Simulation summary

* ordered TaTe1.5S0.5 (P3m1): PBE+D3(BJ) density of electronic states g(E) within roughly 0.4 eV on either side of the Fermi level 0.578 states/eV per atom